Simulation summary

zirconium tin carbide Zr5Sn2C3 (space group No. 166) / r2SCAN / states at Fermi level with spin-orbit coupling 0.27 per eV per atom
intermetallic PdAu3Al2 (space group No. 12) / r2SCAN / colour CIELAB (L*) 84 / colour CIELAB (a*) 1 / colour CIELAB (b*) 9 / colour CIELAB (C*) 9